Q: What does rev-vdW-DF2 give for CH3C(C)CO adsorbed on Ru(0001)?
A: The net Bader charge on the adsorbate is -1.02 e, the work function change on adsorption (one adsorbate per 1.02 nm²) is -0.23 eV and the highest harmonic wavenumber of the adsorbate is 3028 cm-1.